Calculated properties

With r2SCAN+rVV10, we obtain for Cd substituting for Hf in CdI2-type hafnium disulfide (remark: this charge state isn't settled) a shortest Cd–S bond length, q = 0 of 2.48 angstrom, a Cd dopant offset from the lattice site at q = 0 of 0.56 angstrom, a shortest Cd–S bond length, q = -1 of 2.58 angstrom and a Cd dopant offset from the lattice site at q = -1 of 0.07 angstrom.